Calculated properties

When InAlF4 (Cc) is calculated with an optimally tuned hybrid (PBE-based, with a spin-orbit correction), the calculated smallest vertical gap minus fundamental gap at the optimally tuned hybrid level is 0.61 eV. We ran r2SCAN on HHfIr₃ (R3m, No. 160) and found that its average volume per atom is 13 Å^3/atom. When rock-salt niobium(IV) carbide (Fm-3m, No. 225) (spin-orbit: if heavy) is calculated with anisotropic Eliashberg theory in r2SCAN, the anisotropic Eliashberg T_c (r2SCAN, with any spin-orbit correction) is 16.8 K. We ran r2SCAN+rVV10 on HO₇Sr₈ (Fm-3m, No. 225) and found that its average volume per atom is 17 Å^3/atom.